Ag$_{2}$NiCr$_{2}$Se$_{6}$ (C2/m) was studied in r2SCAN+rVV10, where its D(E) averaged from about 0.4 eV below to about 0.4 eV above E$_{F}$ equals 0.267 states/eV per atom and its highest spin moment of any atom equals 2.980 μB.

Within DFT (r2SCAN), a neutral Zr-on-Ta antisite (site 2 of 2) in ZrTa3C4 (I4/mmm) (40-atom cell) is found to have a D(E) averaged from about 0.4 eV below to about 0.4 eV above E$_{F}$ of 0.275 states/eV per atom.

Br replacing S in uranium oxysulphide (UOS) (P4/nmm) (1 out of 8) was studied in SCAN+rVV10 (remark: doubtful), where its D(E) averaged from about 0.4 eV below to about 0.4 eV above E$_{F}$ equals 1.730 states/eV per atom and its spin polarization near the Fermi level equals 98.07 %.

Within mBEEF, Sr$_{2}$MgAu$_{3}$Al$_{4}$ (P$\bar{4}$m2) is found to have a D(E) averaged from about 0.4 eV below to about 0.4 eV above E$_{F}$ of 0.475 states/eV per atom.